Calculated properties

monoclinic HfO2 [P21/c], Ta on Hf's site, in its lowest form at each charge by r2SCAN (remark: not checked against measurements) -> min eig(Pij), elastic dipole tensor, q = +1, EF − E_VBM = 0 (positive for expansion) -7.8 eV, intermediate principal value of the force dipole tensor (elastic dipole, positive for dilation of the crystal) in the +1 charge state, EF at the valence band top -3.9 eV, maximum principal elastic dipole, charge +1, EF − E_VBM = 0 (positive for expansion) -2.7 eV
beta-gallium oxide, Cl-N pair (Cl_O–N_O), in its lowest form at each charge by DD-r2SCAN (remark: the pair may not be bound; not checked against measurements) -> min eig(Pij), elastic dipole tensor, q = +2, EF − E_VBM = 0 (positive for expansion) 12.0 eV, intermediate principal value of the force dipole tensor (elastic dipole, positive for dilation of the crystal) in the +2 charge state, EF at the valence band top 18.7 eV, maximum principal elastic dipole, charge +2, EF − E_VBM = 0 (positive for expansion) 20.6 eV
hexagonal La2O3 [P-3m1], Ge on La's site next to a vacancy of O, in its lowest form at each charge by r2SCAN (remark: not checked against measurements) -> min eig(Pij), elastic dipole tensor, q = +1, EF − E_VBM = 0 (positive for expansion) -8.5 eV, intermediate principal value of the force dipole tensor (elastic dipole, positive for dilation of the crystal) in the +1 charge state, EF at the valence band top -7.2 eV, maximum principal elastic dipole, charge +1, EF − E_VBM = 0 (positive for expansion) 5.0 eV
AlN (aluminum nitride), Mg substitutional on Al, in its lowest form at each charge by HSE06 (remark: not checked against measurements) -> min eig(Pij), elastic dipole tensor, q = -1, EF − E_VBM = 0 (positive for expansion) -0.3 eV, intermediate principal value of the force dipole tensor (elastic dipole, positive for dilation of the crystal) in the -1 charge state, EF at the valence band top 10.9 eV, maximum principal elastic dipole, charge -1, EF − E_VBM = 0 (positive for expansion) 10.9 eV
low quartz (silica), B-B pair (B_Si–B_Si), in its lowest form at each charge by HSE06 (remark: the pair may not be bound; not checked against measurements) -> min eig(Pij), elastic dipole tensor, q = -2, EF − E_VBM = 0 (positive for expansion) -8.5 eV, intermediate principal value of the force dipole tensor (elastic dipole, positive for dilation of the crystal) in the -2 charge state, EF at the valence band top -7.1 eV, maximum principal elastic dipole, charge -2, EF − E_VBM = 0 (positive for expansion) -3.6 eV
bixbyite scandium oxide, oxygen divacancy (V_O–V_O), in its lowest form at each charge by r2SCAN (remark: the supercell may bias an open shell's anisotropy; not checked against measurements) -> min eig(Pij), elastic dipole tensor, q = +1, EF − E_VBM = 0 (positive for expansion) -1.8 eV, intermediate principal value of the force dipole tensor (elastic dipole, positive for dilation of the crystal) in the +1 charge state, EF at the valence band top 1.4 eV, maximum principal elastic dipole, charge +1, EF − E_VBM = 0 (positive for expansion) 3.5 eV
WC-type tantalum nitride, Rh substitutional on Ta by PBEsol (remark: not checked against measurements) -> algebraically smallest eigenvalue of Pij, the elastic dipole tensor (positive if the crystal expands) -1.1 eV, second-largest principal component of the elastic dipole tensor (positive if the defect expands the lattice) 1.4 eV, largest eigenvalue of the defect force-dipole tensor (positive when the defect expands the lattice) 1.4 eV
GaSb (gallium antimonide), H at an interstitial site, in its lowest form at each charge by DD-r2SCAN (remark: not checked against measurements) -> min eig(Pij), elastic dipole tensor, q = +1, EF − E_VBM = 0 (positive for expansion) 4.5 eV, intermediate principal value of the force dipole tensor (elastic dipole, positive for dilation of the crystal) in the +1 charge state, EF at the valence band top 4.5 eV, maximum principal elastic dipole, charge +1, EF − E_VBM = 0 (positive for expansion) 7.2 eV
rutile germanium dioxide [P4_2/mnm], Si substitutional on Ge, in its lowest form at each charge by DD-r2SCAN (remark: not checked against measurements) -> P_min (q = 0), lowest principal value of the elastic dipole tensor Pij (P > 0 for expansion) -10.6 eV, second-largest principal component of the elastic dipole tensor for charge state 0 (positive if the defect expands the lattice) -7.6 eV, largest eigenvalue of the defect force-dipole tensor at charge 0 (positive when the defect expands the lattice) -6.2 eV
rhombohedral LaAlO3 [R-3c], interstitial H next to interstitial H, in its lowest form at each charge by DD-r2SCAN (remark: rough, as the host's stress is far from linear; not checked against measurements) -> min eig(Pij), elastic dipole tensor, q = +2, EF − E_VBM = 0 (positive for expansion) 3.6 eV, intermediate principal value of the force dipole tensor (elastic dipole, positive for dilation of the crystal) in the +2 charge state, EF at the valence band top 5.8 eV, maximum principal elastic dipole, charge +2, EF − E_VBM = 0 (positive for expansion) 21.5 eV
GaN (gallium nitride), Zr-vacancy pair (Zr_Ga–V_Ga), in the lowest form on its migration path by PBEsol (remark: a rival form or path lies close; not checked against measurements) -> min eig(Pij), elastic dipole tensor, q = -2, EF − E_VBM = 0 (positive for expansion) 0.2 eV, intermediate principal value of the force dipole tensor (elastic dipole, positive for dilation of the crystal) in the -2 charge state, EF at the valence band top 11.1 eV, maximum principal elastic dipole, charge -2, EF − E_VBM = 0 (positive for expansion) 12.5 eV
Ru (ruthenium), substitutional Zn atom by PBEsol (remark: this method missed its lab check) -> algebraically smallest eigenvalue of Pij, the elastic dipole tensor (positive if the crystal expands) -0.3 eV, second-largest principal component of the elastic dipole tensor (positive if the defect expands the lattice) -0.3 eV, largest eigenvalue of the defect force-dipole tensor (positive when the defect expands the lattice) 2.4 eV